First-principles data

[PBEsol+DMFT] TiFe2Al (P4/mmm, #123): largest lasting magnetic moment of any d shell in the paramagnetic regime = 0.428 μB, largest instantaneous d-shell magnetic moment = 1.719 μB
[PBEsol+DMFT] ZrCoPt2 (P4/mmm), neutral Zr vacancy, 32-atom cell: largest lasting magnetic moment of any d shell in the paramagnetic regime = 1.233 μB, largest instantaneous d-shell magnetic moment = 1.726 μB
[HSE] W2Mo, slab cut parallel to the (101) plane, about 12 Å thick ({310} on the underlying cubic axes): density of electronic states g(E) within roughly 0.2 eV on either side of the Fermi level = 0.562 states/eV per atom
[r²SCAN] Mg4Au3As (R-3m): a = 4.632 Å, lattice parameter c = 23.35 Å
[optB88-vdW] TaSn4Se10 (P-3m1) (remark: doubtful: the cell's symmetry or starting geometry may have kept it from a lower structure): density of electronic states g(E) within roughly 0.4 eV on either side of the Fermi level = 0.202 states/eV per atom
[PET-OMat-S (machine-learned potential)] Y3Pd2Sn3 (P31m), Cd substituting for Pd, 1 in 6: substitution energy E_sub = 1.63 eV
[HISS] RuCo2GeSi2 (P4mm, #99), (110) slab, 6.1 Å film (remark: doubtful: it includes the strain energy of another functional's geometry): γ_surf = 1.28 J/m2
[r²SCAN] TaNbWMo (F-43m, #216), (110) slab, 4.5 Å film: average nearest-neighbour interatomic distance = 2.657 Å, slab thickness d between the centres of the outermost atoms = 2.222 Å, separation of the closest pair of atoms = 2.649 Å
[PET-OMat-S+D3(BJ) (machine-learned potential)] Rb2Pt4SeS5 (Cm, #8): volume per atom = 24.0 A^3/atom
[HSE] TiRh2Al3 (P4/mmm, #123), (110) slab, 8.3 Å film: WF = 4.42 eV
[r2SCAN+D3(BJ)] HgZn3Te4 (R3m, #160), tellurium-site antimony (Sb_Te) (site 4 of 4), 1 in 16: calculated largest gap near EF = 0.810 eV, calculated highest occupied to lowest unoccupied eigenvalue gap = 0.000 eV
[LDA] Cu2Ti3CrS8 (R-3m, #166), sulfur-site antimony (Sb_S) (next to 1 Cu and 3 Ti), 1 in 16 (remark: not the ground state): density of electronic states g(E) within roughly 0.4 eV on either side of the Fermi level = 0.440 states/eV per atom, maximum local spin moment = 2.916 μB
[r²SCAN] In2Ga2BAs5 (Cm, #8), neutral indium-on-arsenic antisite defect (In_As) (site 1 of 5), 50-atom cell: calculated largest gap near EF = 0.301 eV, calculated highest occupied to lowest unoccupied eigenvalue gap = 0.000 eV
[r2SCAN+SOC] CsAuClF2 (C2/m, #12), (010) slab, 9.8 Å film: valence band maximum below the vacuum level = 6.13 eV
[HSE12] BaI4 (P-1, #2), (100) slab, 11.5 Å film: calculated direct band gap = 2.416 eV
[HISS] BaZnBiSb (I4/mmm, #139), (100) slab, 11.3 Å film: WF = 3.86 eV
[rVV10] CoCuF6 (C2/m), Ag substituting for Cu, 1 in 4: density of electronic states g(E) within roughly 0.4 eV on either side of the Fermi level = 0.598 states/eV per atom, spin polarization near the Fermi level = -46.40 %, maximum local spin moment = 2.403 μB
[GGA-PBEsol] LiZrRhPb (F-43m), neutral Pb vacancy, 32-atom cell: calculated largest gap near EF = 0.689 eV, calculated highest occupied to lowest unoccupied eigenvalue gap = 0.000 eV
[HSE] MgLa2GeO6 (R-3), Li substituting for Ge, 1 in 4: a = 5.571 Å, lattice parameter c = 13.10 Å, avg. dopant–NN distance (6 neighbors) = 1.980 Å, volume change per atom = 0.589 %
[r²SCAN] Hf5Ti3C8 (Cm): density of electronic states g(E) within roughly 0.4 eV on either side of the Fermi level = 0.138 states/eV per atom
[r²SCAN] Heusler MnCo2Sb (Fm-3m): a = 5.975 Å, density = 9.170 g/cm^3, average nearest-neighbour interatomic distance = 2.587 Å, average distance from Sb to its 8 nearest neighbors = 2.587 Å
[r2SCAN+SOC] Sc5Ag4Si (P4/mmm, #123): density of electronic states g(E) within roughly 0.4 eV on either side of the Fermi level = 0.870 states/eV per atom
[EV93] DyTi2InGa3 (Fmm2, #42): total magnetic moment per atom = 0.64 Bohr magnetons per atom
[HSE12s] Ni6In2BiSb (P-6m2, #187), neutral nickel vacancy (V_Ni) (next to 2 In, 6 Ni and 3 Sb), 30-atom cell: density of electronic states g(E) within roughly 0.4 eV on either side of the Fermi level = 0.397 states/eV per atom